ZnCuNiY [R3m], +2% axial strain in the [11-20] direction by r2SCAN => density of states within about 0.2 eV of the Fermi level 0.541 states/eV per atom, mean Fermi velocity 5.389 10⁵ m/s, energy relative to the unstrained cell 2.401 meV/atom, uniaxial stress, positive in tension 2.354 GPa
CoCaF5 [C2/m], -2% isotropic strain within the (001) plane by PBEsol => largest spin moment on one atom 3.031 μB, energy relative to the unstrained cell 9.654 meV/atom, mean in-plane stress, positive in tension -4.916 GPa
MgCdCoAs2O8 [P1] by MACE-MPA-0 (machine-learned potential) => volume 14 Å³/atom
Ca3Al3Si2NbO14 [P321] by DD-RSH-CAM => computed smallest direct gap 7.756 eV